Calculations on Ta3Nb2Rh (space group P4/mmm) with DFT-r2SCAN yield a product of resistivity and electron mean free path along the c direction of 16.26 10⁻¹⁶ Ω m².
With DFT-r2SCAN, we obtain for NbVSi (space group P4/nmm) a product of resistivity and electron mean free path along the c direction of 12.70 10⁻¹⁶ Ω m².
With DFT-r2SCAN, we obtain for Y3Pd2Al (space group P4/mmm) a product of resistivity and electron mean free path along the c direction of 16.58 10⁻¹⁶ Ω m².
Calculations on Zn4Si (space group I4/m) with DFT-r2SCAN yield a product of resistivity and electron mean free path along the c direction of 7.057 10⁻¹⁶ Ω m².
Calculations on MgAgZn2 (space group P4/mmm) (with the lattice vectors of MgPdZn2) with DFT-PBEsol yield a product of resistivity and electron mean free path along the c direction of 8.742 10⁻¹⁶ Ω m².
With DFT-r2SCAN, we obtain for MoNi2Ga (space group P4/mmm) a product of resistivity and electron mean free path along the c direction of 9.970 10⁻¹⁶ Ω m².
Calculations on Sc2In2C (space group R-3m) with DFT-PBEsol yield a product of resistivity and electron mean free path along the c direction of 42.03 10⁻¹⁶ Ω m².
With DFT-PBEsol, we obtain for BaCd2AuZn (space group I4mm) a product of resistivity and electron mean free path along the c direction of 14.36 10⁻¹⁶ Ω m².
With DFT-r2SCAN, we obtain for ZrNi2As2 (space group P-3m1) a product of resistivity and electron mean free path along the c direction of 9.970 10⁻¹⁶ Ω m².
With DFT-r2SCAN, we obtain for SnCu (space group P6/mmm) a product of resistivity and electron mean free path along the c direction of 12.17 10⁻¹⁶ Ω m² and a ΔE (vs. P63/mmc phase) of 110.5 meV/atom.
Calculations on Ba3InO (space group Pm-3m) (+2% biaxial strain parallel to (001)) with DFT-PBEsol yield a product of resistivity and electron mean free path along the c direction of 16.51 10⁻¹⁶ Ω m², an elastic strain energy of 4.281 meV/atom and an average in-plane normal stress (+ tensile, − compressive) of 1.015 GPa.
Calculations on NbTaMo4 (space group P3m1) with DFT-r2SCAN yield a product of resistivity and electron mean free path along the c direction of 9.381 10⁻¹⁶ Ω m².
Calculations on Ta3W2Ru (space group P4/mmm) with DFT-r2SCAN yield a product of resistivity and electron mean free path along the c direction of 14.42 10⁻¹⁶ Ω m².
Calculations on BaAlAu2Ga (space group I-4m2) with DFT-r2SCAN yield a product of resistivity and electron mean free path along the c direction of 23.13 10⁻¹⁶ Ω m².
With DFT-PBEsol, we obtain for Zr4AgZn (space group P4/mmm) (with the lattice vectors of Ti4AgZn) a product of resistivity and electron mean free path along the c direction of 15.23 10⁻¹⁶ Ω m².
With DFT-r2SCAN, we obtain for BaCuSn3 (space group I4mm) a product of resistivity and electron mean free path along the c direction of 81.14 10⁻¹⁶ Ω m².
Calculations on Sc3S2 (space group R-3m) (+2.4% uniaxial strain along [0001], other dimensions held) with DFT-PBEsol yield a product of resistivity and electron mean free path along the c direction of 16.16 10⁻¹⁶ Ω m², an elastic strain energy of 5.151 meV/atom and a uniaxial tensile stress (negative in compression) of 3.564 GPa.
With DFT-r2SCAN, we obtain for AgPt (space group P4/nmm) (2:2 superlattice) a product of resistivity and electron mean free path along the c direction of 16.47 10⁻¹⁶ Ω m².
With DFT-r2SCAN, we obtain for LaMgPtGe2 (space group I-4m2) (with the lattice vectors of SrMgPtGe2) a product of resistivity and electron mean free path along the c direction of 22.52 10⁻¹⁶ Ω m².
Calculations on Ca2La2Ir (space group P4/mmm) with DFT-PBEsol (remark: doubtful) yield a product of resistivity and electron mean free path along the c direction of 27.76 10⁻¹⁶ Ω m².
With DFT-r2SCAN, we obtain for Ti2Mo2Pt (space group I4/mmm) (remark: doubtful) a product of resistivity and electron mean free path along the c direction of 21.07 10⁻¹⁶ Ω m².
Calculations on Ag2LaAs2 (space group P-3m1) (on the lattice of Mg2LaAs2) with DFT-PBEsol yield a product of resistivity and electron mean free path along the c direction of 15.69 10⁻¹⁶ Ω m².
With DFT-r2SCAN, we obtain for Ba3Li2Zn (space group P4/mmm) a product of resistivity and electron mean free path along the c direction of 21.04 10⁻¹⁶ Ω m².
With r²SCAN+SOC, we obtain for AlB2-type yttrium diboride a product of resistivity and electron mean free path along the c direction of 14.96 10⁻¹⁶ Ω m².
With DFT-r2SCAN, we obtain for MoRu3Cu2 (space group P4/mmm) (on the lattice of MoPt3Cu2) a product of resistivity and electron mean free path along the c direction of 10.60 10⁻¹⁶ Ω m².
With DFT-PBEsol, we obtain for CdZn2Ga (space group P4/mmm) (on the lattice of AuZn2Ga) a product of resistivity and electron mean free path along the c direction of 16.46 10⁻¹⁶ Ω m².
With DFT-r2SCAN, we obtain for MgYCu2Si2 (space group P-3m1) a product of resistivity and electron mean free path along the c direction of 11.95 10⁻¹⁶ Ω m².
With DFT-PBEsol, we obtain for ZrNi4Ag (space group F-43m) (-1.2% biaxial strain in the (001) plane) a product of resistivity and electron mean free path along the c direction of 12.79 10⁻¹⁶ Ω m², an elastic strain energy of 3.727 meV/atom and an average in-plane normal stress (+ tensile, − compressive) of -3.985 GPa.
With DFT-r2SCAN, we obtain for L10 AuPd a product of resistivity and electron mean free path along the c direction of 9.185 10⁻¹⁶ Ω m².
With DFT-r2SCAN, we obtain for SrZn2SnSi (space group I4mm) (with the lattice vectors of SrZn2GaSi) a product of resistivity and electron mean free path along the c direction of 44.35 10⁻¹⁶ Ω m².
Calculations on Ru2SiP (space group P4/mmm) with DFT-r2SCAN yield a product of resistivity and electron mean free path along the c direction of 11.49 10⁻¹⁶ Ω m².
With DFT-r2SCAN, we obtain for LaSi2Al2 (space group I4/mmm) a product of resistivity and electron mean free path along the c direction of 8.428 10⁻¹⁶ Ω m².